First-principles data

| Crystal | System | Method | Remark | Result |
|---|---|---|---|---|
| gaseous BF2I | name: difluoroiodoborane | PBE0-D3(BJ)//ωB97X-D3(BJ) | - | vertical ionization energy 10.39 eV; adiabatic ionisation energy 10.15 eV |
| gaseous IrF(NH2) | name: amidofluoroiridium | B2GP-PLYP-D3(BJ)//ωB97X-D3(BJ) | not checked against measurements; a ground state's spin is unsure; spin-contaminated | vertical ionization energy 9.35 eV; adiabatic ionisation energy 9.30 eV; vertical electron affinity 1.59 eV; AEA 1.93 eV |
| gaseous TaClBr3 | name: tribromochlorotantalum | ωB97M-V//ωB97X-D3(BJ) | not checked against measurements | vertical ionization energy 7.46 eV; adiabatic ionisation energy 7.11 eV; vertical electron affinity 1.86 eV; AEA 2.15 eV; VDE of the anion 2.48 eV |
| gaseous GaH2(OiPr) | name: dihydrido(isopropoxo)gallium | ωB97M-V//ωB97X-D3(BJ) | not checked against measurements | vertical ionization energy 9.87 eV; adiabatic ionisation energy 9.08 eV; AEA 0.25 eV; VDE of the anion 1.12 eV |